First-principles data

IrRhZn4Si2 in P-6m2, hexagonal, (11-20)-oriented surface, 10.1 Å film
functional: r2SCAN+SOC
electronic DOS in a window of about ±0.2 eV centered on the Fermi energy: 0.297 states/eV per atom

Pu4Bi3Sb in Pm-3m, cubic
functional: DFT-PBEsol
atomic volume: 30.8 Å3/atom

Mg3La in P63/mmc, hexagonal, (0001)-oriented surface, 10.5 Å film
functional: sX-LDA
remark: doubtful
electronic DOS in a window of about ±0.2 eV centered on the Fermi energy: 0.816 states/eV per atom

Ca4Zn2Cd2AsP3 in Pm, monoclinic
functional: hybrid DFT (HSE06)
enthalpy of formation: -0.78 eV/atom

Rb5H3Cl2 in C2/m, monoclinic, neutral rubidium vacancy (12-fold site), 30-atom cell
functional: SCAN+rVV10
net μ_spin per cell: 1 Bohr magnetons
max. atomic spin moment ms: 0.087 Bohr magnetons

La2Zr2BiSb in Fmm2, orthorhombic
functional: vdW-DF-cx
electronic DOS in a window of about ±0.4 eV centered on the Fermi energy: 1.123 states/eV per atom

NbW2Mo3 in Cmmm
functional: HSE12s+SOC
electronic DOS in a window of about ±0.2 eV centered on the Fermi energy: 0.373 states/eV per atom

Cr4AgZnS8 in I-4m2, tetragonal, neutral antisite silver on the chromium sublattice, 28-atom cell
functional: DFT (r2SCAN)
electronic DOS in a window of about ±0.4 eV centered on the Fermi energy: 0.357 states/eV per atom
electron spin polarization in an energy window around EF: 41.75 %
net μ_spin per cell: 17.96 Bohr magnetons
max. atomic spin moment ms: 2.977 Bohr magnetons